With DFT-PBEsol, we obtain for MgCu2TiSe4 (I-4) a formation energy of -0.68 eV per atom.

Calculations on monoclinic strontium tin oxide Sr2Sn3O8 (C2/m) with DFT-PBEsol yield a formation energy of -2.22 eV per atom.

With DFT-PBEsol, we obtain for tetragonal trinickel boride (I-42m) a formation energy of -0.26 eV per atom. Experimentally, Ni3B (orthorhombic, Pnma) has a formation enthalpy of -0.23 eV/atom (298 K).

Calculations on cubic indium tungsten bromide In2WBr6 (Fm-3m) with DFT-r2SCAN yield a formation energy of -0.71 eV per atom.

Calculations on monoclinic intermetallic La2Pd2Au3 (C2/m) with vdW-DF2 (remark: doubtful: it includes the strain energy of another functional's geometry) yield a formation energy of -0.77 eV per atom.

With r²SCAN+D3(BJ), we obtain for trigonal Cl1 H2 I3 Lu1 Sc1 (P3m1) a formation energy of -1.52 eV per atom.

With vdW-DF-C09, we obtain for tetragonal rubidium niobium oxide Rb3NbO4 (I-42m) a formation energy of -2.37 eV per atom.

Calculations on orthorhombic Br1 F3 Sn1 (Pmmn) with vdW-DF-C09 (remark: doubtful: it includes the strain energy of another functional's geometry) yield a formation energy of -1.92 eV per atom.